crystal	symmetry	method	result
Li2GaBTe4	I-4	MACE-MPA-0 (machine-learned potential)	Voigt–Reuss–Hill shear modulus 12.40 GPa; Young's modulus (Voigt–Reuss–Hill average) 32.56 GPa; elastic modulus C11 42.29 GPa; elastic modulus C12 18.49 GPa; elastic modulus C13 25.52 GPa; elastic modulus C33 37.38 GPa
RbCdInCl6	P312	PBEsol	Voigt–Reuss–Hill shear modulus 6.39 GPa; Young's modulus (Voigt–Reuss–Hill average) 16.95 GPa; elastic modulus C11 34.09 GPa; elastic modulus C12 17.95 GPa; elastic modulus C13 11.12 GPa